| formula | system | functional | remark | result |
|---|---|---|---|---|
| amorphous HfO2 surface with an OH density of 6.7 nm⁻² | Si2H6 adsorbed, lateral cell area 1.19 nm², under 10 Pa of gas | transition-state theory on HSE06-D3(BJ)//r2SCAN+rVV10 | not checked against measurements; one patch of a glass that a learned potential made | log10(θ) at adsorption-desorption equilibrium for the intact molecule, 250 °C, reactions ignored -4.2 |
| bare W(110) slab | reaction [C2H3O2]* + WF6 → F* + [C2H3O2]WF5* at a full inhibitor layer of acetic acid (bound by AcOH → C2H3O2* + ½ H2; 7.4 per nm²), less one molecule per cell,, cell footprint 1.48 nm² | optB88-vdW//r2SCAN+rVV10 | not checked against measurements | energy of the adsorbed products relative to the separated reactants 0.02 eV |